Computed values

- interstitial-type H defect near the interface of an orthorhombic HfO2(100) layer on non-crystalline SiO2, amorphous SiO2 layer, 1.9 Å away from interface 1, bonded to 1 oxygen when the charge is +1 and to 1 silicon when it is -1: HSE06 (remark: one site in one model; a metastable level; the H stays a proton, with its electrons on the stack's own atoms; its depth differs with its charge; this method missed its lab check) thermodynamic transition level (0/-1) with respect to the valence band maximum of orthorhombic HfO2 2.55 eV, (0/-1) CTL below the CBM of orthorhombic HfO2 3.48 eV, trap energy ET − EV for the 0/-1 transition, with respect to the a-SiO2 valence band 3.08 eV, (0/-1) charge transition level below the CBM of amorphous SiO2 4.39 eV